| formula | space group | case | method | remark | result |
|---|---|---|---|---|---|
| NaCl-type InSe | - | - | PBE+D3(BJ) | - | DOS within ~0.4 eV of E<sub>F</sub> 0.432 states/eV per atom |
| ordered PtGe<sub>0.5</sub>Si<sub>0.5</sub> | Pmma | (100) surface, t<sub>film</sub> = 7.5 Å | DFT-LDA | - | DOS within ~0.2 eV of E<sub>F</sub> 0.292 states/eV per atom |
| V2TaNbO8 | Pm | - | DFT-LDA | - | cell volume per atom 11 A^3/atom |
| In<sub>6</sub>PAs<sub>5</sub> | P3m1 | neutral point defect V<sub>As</sub> (site 2 of 5), 36-atom cell, chemical potentials of the pure elements | r2SCAN+D3(BJ)-ATM | doubtful: it includes the strain energy of another functional's geometry | formation enthalpy 3.0 eV |